Computed values

With HSE06 on r2SCAN geometries, we obtain for an In atom (bonded to 4 O; 3.59 Å from the defect) at an O vacancy holding one H (charge -1; as H on metal; the missing O was bonded to 2 In, 1 Ga and 1 Zn; nearest metals Zn at 1.8 Å, Ga at 1.9 Å, In at 2.0 Å, In at 2.6 Å and In at 3.8 Å) in amorphous InGaZnO<sub>4</sub> with a low mass density of 5.24 g cm⁻³ (remark: such values missed their lab check, which had only other elements; a learned potential made the glass; it may ionize in a larger cell; metals trap two of the electrons, and in HSE06 such forms are almost never as stable as charge +1) a quadrupole coupling C_Q of ¹¹⁵In of 293 MHz.